Simulation summary

We ran hybrid DFT (HSE06) on NaBrF2 (R-3m) (at 10 GPa) and found that its ΔV/V0 is -19.53 %.

When IrAlCl6 (C2/m) (on the lattice of CoAlCl6) is calculated with rev-vdW-DF2, the theoretical energy gap is 1.93 eV.

When CoIn8 (P-62m) (-1.5% biaxial strain in the (0001) plane) is calculated with DFT (r2SCAN), the unit cell dimension a is 7.674 angstrom, the length of lattice vector c is 4.084 angstrom, the crystallographic density Dx is 7.792 g/cm³, the mean nearest-neighbour (NN) spacing is 2.784 angstrom, the minimum first-shell coordination distance d_min of In is 2.716 angstrom and the longest In–neighbour distance in the first coordination sphere is 3.215 angstrom.

We ran hybrid DFT (HSE06) on YPt2Al (P63/mmc) and found that its lowest zone-centre optic mode frequency (negative when imaginary) is 66.34 cm^-1.

We ran DFT (r2SCAN) on Mg3Y3Au2Cu (P-62m, hexagonal) (-2.4% isotropic strain within the (11-20) plane) and found that its DOS within ~0.2 eV of EF is 0.711 states/eV per atom, its strain energy Es is 8.614 meV atom⁻¹ and its average of the two in-plane principal stresses (tension taken as positive) is -2.648 GPa.

When Al4PAsSb2 (Cm, monoclinic) (uniaxially strained by -1.5% along [001]) is calculated with DFT (r2SCAN), the me* is 0.35 m₀.

We ran DFT (PBEsol) on InAlAsSb (Pmc21) (on the lattice of InAlPSb) and found that its bulk modulus is 70 GPa.

We ran DFT (r2SCAN) on SnSi4O9 (C2) (at 3 GPa) and found that its theoretical direct gap Eg,dir is 3.725 eV.

We ran DFT (r2SCAN) on LiZnBN2 (I-4m2) and found that its E_form is -0.72 eV/atom.

When Na3PuO4 (Fmmm, orthorhombic) (+2.4% isotropic strain within the (001) plane) is calculated with DFT (PBEsol) (remark: without LO-TO splitting), the highest-frequency Γ mode without LO–TO splitting is 593 cm^-1.

When FeAu2In (Pmmm) is calculated with hybrid DFT (HSE06), the DOS within ~0.4 eV of EF is 0.279 states/eV per atom and the largest local magnetic moment (spin contribution) is 3.327 μ_B.

We ran DFT (PBEsol) on MnFeCoNi (Pmmm, orthorhombic) (under 3 GPa) and found that its DOS within ~0.4 eV of EF is 1.335 states/eV per atom and its largest local magnetic moment (spin contribution) is 2.252 μ_B.

We ran PET-OMat-S (machine-learned potential) on La4Ru3Cu (Pmm2, orthorhombic) and found that its atomic volume is 24.0 Å3/atom.

When Rb2TlAs (Amm2, orthorhombic) (cell parameters taken from Cs2TlAs) is calculated with DFT (r2SCAN), the Voigt–Reuss–Hill shear modulus is 5.60 GPa, the Hill Young's modulus EH is 13.84 GPa, the Poisson's ratio (Voigt–Reuss–Hill average) is 0.235, the polycrystalline longitudinal elastic wave velocity vl is 1.962 km s⁻¹ and the polycrystalline transverse sound velocity is 1.155 km s⁻¹.

We ran MACE-MPA-0 (machine-learned potential) on BaRhO6I (P312, trigonal) and found that its C44 is 28.46 GPa, its Poisson's ratio (Voigt–Reuss–Hill average) is 0.312, its polycrystalline longitudinal elastic wave velocity vl is 4.768 km s⁻¹, its polycrystalline transverse sound velocity is 2.490 km s⁻¹ and its Debye temperature from elastic constants is 329.5 K.

We ran DFT (r2SCAN) on YPt2Ge2 (I4/mmm, tetragonal) and found that its E_form is -0.87 eV/atom.

We ran PET-OMAD-S (machine-learned potential) on Ru7In3 (C2/m, monoclinic) (remark: without LO-TO splitting) and found that its highest-frequency Γ mode without LO–TO splitting is 239 cm^-1.

We ran DFT (r2SCAN) on AgNi2AsO6 (R3, rhombohedral) (FM spin arrangement) and found that its E_form is -0.99 eV/atom.

We ran PBEsol+DMFT on MnCu4Hg5 (P4/mmm, tetragonal) (-1.2% isotropic strain within the (001) plane) and found that its maximum dynamically screened moment of a d shell in the paramagnetic state is 3.564 μ_B and its largest unscreened (instantaneous) d-shell local moment is 3.664 μ_B.

We ran r²SCAN+D3(BJ) on OI2 (I41/amd, tetragonal) (under 0.5 GPa) and found that its atomic volume is 26.7 Å3/atom.

When GeSi5 (C222, orthorhombic) (+1.5% isotropic strain within the (001) plane) is calculated with GW (G0W0 from HSE06), the theoretical energy gap is 0.96 eV.

We ran DFT (r2SCAN) on ordered Hf0.5Ti1.5N (P4mm, tetragonal) (uniaxially strained by +0.75% along [001]) and found that its DOS within ~0.2 eV of EF is 0.456 states/eV per atom, its strain energy Es is 0.530 meV atom⁻¹ and its uniaxial stress σ (positive in tension) is 1.655 GPa.

We ran DD-r²SCANH on C38H40Cl6N6O2S2 (P-1) and found that its theoretical energy gap is 1.27 eV.

When Cu3Ag3In2 (R-3m, rhombohedral) (+3% isotropic strain within the (10-10) plane) is calculated with HLE17 (remark: doubtful: the k-mesh, or the interpolation on it, may be too coarse), the DOS within ~0.2 eV of EF is 0.276 states/eV per atom.